Calculated properties

formula  symmetry  case  functional  remark  result
germanane (GeH)  P-3m1  2D sheet, 1-layer  LDA  -  electron affinity 3.74 eV
orthorhombic Ba2Ge  Pnma  (010) surface plane, film 8.2 angstroms in thickness  PBE  -  mean nearest-neighbour distance 3.241 Å; distance between the top and bottom atomic planes of the slab 7.349 Å; shortest nearest-neighbor distance 3.165 Å
In2GaAlO6  Cm  -  PBE  -  formation energy from the elements -1.88 eV per atom
HfNi  -  film, in (010) orientation,, roughly 15 Å in thickness, outermost Hf sites occupied by Zr  PBEsol  -  electronic DOS in a window of about ±0.2 eV centered on the Fermi energy 0.739 states/eV per atom
Li2TaNbO6  R3  -  LDA  doubtful: it includes the strain energy of another functional's geometry  mixing energy relative to LiTaO3 and LiNbO3 in the R3c structure 2.041 meV per atom
orthorhombic TiSiO4  Pmn2_1  (100) surface plane, film 4.2 angstroms in thickness  PBE  -  IP 6.63 eV
trigonal Mg2ZnCd3SSe5  P3m1  -  HSE06  -  computed Eg 1.87 eV
tetragonal Au4NI  I-4m2  (100) surface plane, film 3.6 angstroms in thickness  PET-MAD-S 1.6 (machine-learned potential)  -  E_surf 0.49 J m⁻²